{"formula": "CrMoO4", "sg": "Cmmm", "xc": "DFT (r2SCAN)", "V/N [Å³ per atom]": 10.4}